DFT (PBEsol) predicts that monoclinic SnGeSi4 (Cm) has an average DOS within approximately ±0.4 eV of the Fermi level of 0.047 states/eV per atom.